Calculations on MgScN [P4/nmm] with r2SCAN meta-GGA yield a density of 3.05 g/cm³, an energy above competing phases of 14 meV/atom, a cohesive energy of 4.95 eV/atom and a states at Fermi level of 0.16 per eV per atom.
Calculations on Au4S [Cmme] with r2SCAN+rVV10 yield a density of 12.98 g/cm³, an energy above competing phases of 42 meV/atom, a cohesive energy of 3.66 eV/atom and a states at Fermi level of 0.12 per eV per atom.
Calculations on Sm2CuO4 [Cmce] with r2SCAN+U yield a density of 7.70 g/cm³.
Calculations on Li2Zn6FeAlO8(CO3)2 [Pc] with r2SCAN+U yield a density of 4.31 g/cm³ and an energy above competing phases of 53 meV/atom.